First-principles data

Crystal & Symmetry & Functional & Mean electron mass [electron masses] \\
\hline
Rb4SSe & R-3m & TASK & 0.41 \\
ScInW2O8 & P-3m1 & vdW-DF-cx & 1.21 \\